Computed values

Calculations on orthorhombic Ca2 Pd1 Ru1 Sn4 in Amm2 with r²SCAN yield a Fermi-level DOS projected onto Ca 3d orbitals (per eV per Ca atom) of 0.26, a Fermi-level DOS projected onto Ru 4d orbitals (per eV per Ru atom) of 0.82, a Fermi-level DOS projected onto Pd 4d orbitals (per eV per Pd atom) of 0.15, a Fermi-level DOS projected onto Sn 5s orbitals (per eV per Sn atom) of 0.053 and a Fermi-level DOS projected onto Sn 5p orbitals (per eV per Sn atom) of 0.30.
With r²SCAN, we obtain for monoclinic Ge1 Ni7 Pt4 in Cm a product of resistivity and electron mean free path along the least favourable axis of 19.3 ×10⁻¹⁶ Ω m² and a degree of spin polarization of the current of 37 %.